Crystal; System; Functional; Remark; Stable charge with the Fermi level at the VBM of amorphous InGaZnO4 [e]; Stable charge with the Fermi level at the CBM of amorphous InGaZnO4 [e]
an O vacancy with added 2 H near the interface of amorphous Al2O3 on amorphous InGaZnO4; 1.5 Å into the amorphous InGaZnO4 from interface 1; HISS; "one site in one model; shallow levels aren't counted; the passivant doesn't stay bonded at the defect; includes a wider rearrangement of the stack"; 4; 2